Computed values

NiGa2Se4 (I-42m) by DFT-HSE06 → net moment 0.00 μB per atom
Li4Ag4SeS3 (Cm) by vdW-DF-C09 → energy of mixing from LiAgS and LiAgSe in the Pmn21 structure 1.472 meV/atom